r²SCAN predicts that Ge on Zn's site in ZnInGaO4 [R3m] (ordered model, charge +2) has a Ge–O distance to the 3 nearest O neighbors of 1.80 Å, a longitudinal force constant ΦL(Ge–O) for the 3 O atoms nearest to Ge of 17.2 eV/Å², an interatomic distance r(Ge–O) to the 4th closest O atom of 1.81 Å, a Ge–O stretching force constant for the 4th nearest O atom of 15.6 eV/Å², an interatomic distance r(Ge–O) to the 5th closest O atom of 2.47 Å and a Ge–O stretching force constant for the 5th nearest O atom of -2.7 eV/Å².